ωB97M-V/SMD//B3LYP-D4 with no outer waters gives the reaction of [Zr(OH)4(H2O)2] with C4H7NO4 in water to give [Zr(C4H5NO4)(OH)2(H2O)2] and 2 H2O (ligand, in any protonation state: iminodiacetate) (remark: not checked against measurements, and ωB97M-V/SMD's mean absolute error on binding constants is 9.3 log units) a log K at 25 °C of 15.1 and a standard molar Gibbs energy of reaction at 25 °C of -86.5 kJ mol⁻¹.

ωB97M-V/SMD//B3LYP-D4 with 12 explicit outer waters predicts that the reaction of [TaO(OH)3(H2O)2] with C6H9NO6 in water to give [Ta(C6H6NO6)(OH)2(H2O)] and 3 H2O (ligand, in any protonation state: nitrilotriacetate) (remark: not checked against measurements, and ωB97M-V/SMD's mean absolute error on binding constants is 2.5 log units; a structure keeps a stray imaginary mode) has a log K at 25 °C of 11.4 and a standard molar Gibbs energy of reaction at 25 °C of -64.9 kJ mol⁻¹.

ωB97M-V/C-PCM//B3LYP-D4 with no outer waters predicts that the aqueous ligand substitution [NbO(C2H3O2)(OH)2(H2O)2] + C2H4O2 → [NbO(C2H3O2)(C2H4O2)(OH)2(H2O)] + H2O (ligand, in any protonation state: acetate) (remark: not checked against measurements, and ωB97M-V/SMD's mean absolute error on binding constants is 9.3 log units) has a log K at 25 °C of -0.8.

r²SCAN-D4/SMD//B3LYP-D4 with 12 explicit outer waters predicts that ligand exchange between [TaO(C2H4NO2)(OH)3]⁻ and C2H5NO2 yielding [TaO(C2H4NO2)2(OH)2]⁻ and H2O in aqueous solution (ligand, in any protonation state: glycinate) (remark: not checked against measurements, and ωB97M-V/SMD's mean absolute error on binding constants is 2.5 log units) has a log K at 25 °C of -0.3.